r2SCAN+U run on rhombohedral F7Fe2 [R-3] finished: density ρ = 3.43 g/cc
r2SCAN run on hexagonal Fe3MnMoTa [P6_3mc] finished: density ρ = 10.45 g/cc, atomization energy per atom = 5.11 eV per atom, Fermi-level density of states = 1.105 per eV per atom
r2SCAN run on hexagonal B12Ru3V5 [P-6m2] finished: density ρ = 6.54 g/cc, decomposition energy ΔEd (compound minus competing phases) = 65 meV per atom, atomization energy per atom = 6.43 eV per atom, Fermi-level density of states = 0.31 per eV per atom
r2SCAN run on triclinic BPt2Ta [P-1] finished: density ρ = 18.29 g/cc, decomposition energy ΔEd (compound minus competing phases) = 121 meV per atom, atomization energy per atom = 6.98 eV per atom, Fermi-level density of states = 0.51 per eV per atom
r2SCAN run on cubic AlCa3Sb4Sc [P-43n] finished: density ρ = 4.27 g/cc, decomposition energy ΔEd (compound minus competing phases) = 65 meV per atom, atomization energy per atom = 3.65 eV per atom
r2SCAN+rVV10 run on orthorhombic S4WZn [I222] finished: density ρ = 4.18 g/cc, atomization energy per atom = 4.26 eV per atom
r2SCAN run on orthorhombic Ba2S5W [Cmcm] finished: density ρ = 4.67 g/cc, decomposition energy ΔEd (compound minus competing phases) = 34 meV per atom, atomization energy per atom = 4.89 eV per atom
r2SCAN run on rhombohedral magnesium metasilicate [R-3], without spin polarization finished: density ρ = 2.38 g/cc, atomization energy per atom = 5.91 eV per atom [experiment: MgSiO3 (orthoenstatite, Pbca): density 3.209 g/cm³]
r2SCAN run on trigonal NO3P2ScTh3 [P3m1] finished: density ρ = 7.99 g/cc, decomposition energy ΔEd (compound minus competing phases) = 33 meV per atom, atomization energy per atom = 7.05 eV per atom
r2SCAN run on orthorhombic Ba2CoCuN2 [Pbcm] finished: density ρ = 5.68 g/cc, decomposition energy ΔEd (compound minus competing phases) = -2 meV per atom, atomization energy per atom = 4.24 eV per atom
r2SCAN+rVV10 run on HfFe3As4 [P-3m1] finished: density ρ = 8.27 g/cc, atomization energy per atom = 4.56 eV per atom, Fermi-level density of states = 0.405 per eV per atom
r2SCAN run on LaCrGeO5 [C2/c] finished: density ρ = 5.69 g/cc, atomization energy per atom = 5.85 eV per atom
r2SCAN run on In4W2CON6 [P31] finished: density ρ = 6.67 g/cc, atomization energy per atom = 4.87 eV per atom
r2SCAN run on cubic B3Ta4 [I-43d] finished: density ρ = 14.19 g/cc, decomposition energy ΔEd (compound minus competing phases) = 216 meV per atom, atomization energy per atom = 7.77 eV per atom, Fermi-level density of states = 0.40 per eV per atom
optB86b-vdW run on monoclinic Cu2GeS6Sb2 [Cc], without spin polarization finished: density ρ = 4.07 g/cc
r2SCAN run on triclinic O6SSr3 [P-1] finished: density ρ = 4.38 g/cc, decomposition energy ΔEd (compound minus competing phases) = 66 meV per atom, atomization energy per atom = 5.12 eV per atom